DFT-PBEsol run on triclinic Cd2Ag3CuGe2S2Te6 [P1] finished: energy of mixing from Cu2CdGeSTe3 and Ag2CdGeSTe3 in the Cm structure = 2.205 meV/atom